Crystal; Space group; Case; Functional; Vacuum work function [eV]
Sc2Pt4GaAl; No. 164; (10-11) surface, outermost layer Sc, subsurface Pt; r²SCAN; 3.6
MnFeB2; No. 38; (100) surface, outermost layer MnB, subsurface FeB; r²SCAN; 4.6
RhCuGa2; No. 67; (010) surface, outermost layer RhGa, subsurface CuGa; r²SCAN; 4.6
BaAu2; No. 191; (10-11) surface, outermost layer Au, subsurface Ba; r²SCAN; 2.8
Sc3IrZn3Ge2; P-62m; (0001) surface, ending in Sc3Ir over Zn3Ge2; r²SCAN; 4.1
Ca2YGa8; No. 71; (100) surface, outermost layer Ca2YGa8, subsurface Ca2YGa8; r²SCAN; 4.1
LaNiSi; I41md; (001) surface, ending in La over Si; r²SCAN; 2.4
Heusler TbAg2In; -; (100) surface, outermost layer 2 Ag, subsurface TbIn; r²SCAN; 4.1
LaCoIn5; P4/mmm; (101) surface, ending in In over In and CoIn; r²SCAN; 4.1
BaYCoMnO5; No. 6; (100) surface, outermost layer BaYO2, subsurface CoMnO3; r²SCAN; 1.6
Zr9Mo4O3; P63/mmc; (0001) surface, ending in Zr3Mo3 over 3 Zr; r²SCAN; 3.9
HoIr2Si2; No. 129; (101) surface, outermost layer a half-occupied layer of Ho, subsurface IrSi; r²SCAN; 3.8